Task: estimate the rVV10 result for Mo₂NbSe₂Te₄ (P3m1) (under 1.5 GPa pressure).
Answer: atomic volume 25.0 Å^3/atom